Simulation summary

ωB97X-D3(BJ) predicts that gaseous Ti(MeCp)F3⁻ (doublet, anion of: trifluoro(methylcyclopentadienyl)titanium) has a zero-point vibrational energy of 3.195 eV.
ωB97X-D3(BJ) gives gaseous Mo(NtBu)2⁺ (doublet, cation of: bis(tert-butylimido)molybdenum) a zero-point vibrational energy of 6.951 eV.